DFT results

formula & system & theory & remark & ⟨d⟩ of the stretching bonds [angstrom] & Cartesian interatomic force constant along the bond [eV/Å²] & fraction of the band's vibrational character from the assigned motion [%] \\
\hline
(101)-oriented alpha-cristobalite SiO₂ with 4.9 Q3 Si-OH surface sites per nm² & band of the C-C stretch of CH2 bonded to C and Si (mixed with the C-C stretch of CH3 bonded to C; rock of CH3 bonded to C; one mode per cell) at the reacting site after the step O-H* + Si(nPr)Cl3 → O-Si(nPr)Cl2* + HCl, slab model with a cell area of 1.6 nm² & r2SCAN+rVV10 & the product may have lower forms & 1.536 & 16.2 & 38 \\